First-principles data

Compound  Space group  Case  Theory  Result
cubic copper  Fm-3m, No. 225  Pt impurity on the (100) surface, unreconstructed, with the step along [011], on the vicinal (9 -1 1) surface with terraces 11.4 Å wide, one Pt per 7.6 Å of step, with Pt in place of a step-edge Cu atom  PBEsol  height above the unrelaxed step edge -0.01 Å; offset from the unrelaxed step edge towards the lower terrace -0.08 Å; shortest Pt-Cu distance 2.52 Å
cubic iridium  Fm-3m, No. 225  atomic Cl adsorbate on the (111)-oriented surface, unreconstructed, with the B step (close-packed, with a triangular microfacet), on the vicinal (332) surface with terraces 12.5 Å wide, one Cl per 8.1 Å of step, with Cl at the step, bonded to 1 Ir of the step's edge  PBEsol  height above the unrelaxed step edge 1.88 Å; offset from the unrelaxed step edge towards the lower terrace 1.04 Å; shortest Cl-Ir distance 2.24 Å